Q: What does r2SCAN on r2SCAN+rVV10 geometries give for a surface N atom (bonded to 2 Si, and to Hf of the adsorbate; 1.5 Å below the adsorbate-free surface's top heavy atom) beside the adsorbed product of the step N-H* + N-Hf(NH2)3* → (N)2Hf(NH2)2* + NH3 (earlier: HfCl4 binds at N-H and loses Cl as HCl, then NH3 replaces the grafted group's Cl with NH2, releasing HCl (three times)) on β-Si3N4 (0001) facet functionalized with NH2 at 6.0/nm² and NH at 6.0/nm² (surface concentration Γ = 0.67 nm⁻²) (remark: the product may have lower forms)?
A: The Bader effective charge of nitrogen in the ground state is -2.16 e and the Bader atomic charge q(N) in the core-hole final state, hole charge counted is -1.64 e.